Computed values

Within r²SCAN, interstitial H in ScNiIn in Pmma is found to have a change of the cell's net moment with one H atom added of 0.00 μB.
Li4Hg2Al2SiS9 in C2 was studied in HSE, where its computed least direct gap equals 3.23 eV.
the iron cobalt silicide FeCoSi2 in P2_1/m was studied in r²SCAN, where its largest atomic moment equals 1.71 μB, its magnetisation equals 0.00 T, its size of the spin polarisation at Fermi level equals 0.00 % and its lead of parallel spins over the best other order equals -43 meV per magnetic atom.
a (001)-oriented KBi2OS2Cl surface in P4/nmm was studied in r²SCAN+rVV10, where its ionization energy equals 5.24 eV.
The (10-11) surface of Fe6Si2P in P-62m was studied in r²SCAN, where its surface energy equals 1.78 J/m2.
The (100) surface of Li2CaMgAl2N4 in P21 was studied in r²SCAN, where its surface energy equals 1.28 J/m2.
majindeite (Mg2Mo3O8) was studied in r²SCAN+U+rVV10, where its density equals 5.45 g/cm³ and its energy above competing phases equals 70 meV/atom.
Within HSE, BaCeO2(O2) in P4_2/mmc is found to have a computed least direct gap of 3.68 eV and a computed band gap with spin-orbit coupling of 3.46 eV.
Within r²SCAN, a (110)-oriented intermetallic Sc2FeRu2Al surface in Cmcm is found to have a surface energy of 2.09 J/m2.
Within r²SCAN, Ni7RhAs7Se8S in P1 (remark: the magnetic order is undecided) is found to have a largest atomic moment of 0.74 μB and a lead of parallel spins over the best other order of -7 meV per magnetic atom.
YIr3B in Pm-3m was studied in r²SCAN, where its volume equals 14.8 Å³/atom.
Within r²SCAN, Cs3K2Sr2Ta2O8F3 in C2/m is found to have a density of 4.22 g/cm³ and a cohesive energy of 5.35 eV/atom.